DFT results

formula; space group; case; method; remark; result
MoNi2Al; P4/mmm; (110) surface, 7.6 Å film; LDA; -; DOS within ~0.2 eV of E_F 0.798 states/eV per atom
Y3MnAlPS6; P1; two solute atoms far from each other; r2SCAN; not the ground state; "a-axis lattice constant 6.168 Å; b-axis lattice constant 9.631 Å; c lattice constant 9.644 Å; shortest P–P distance 4.861 Å"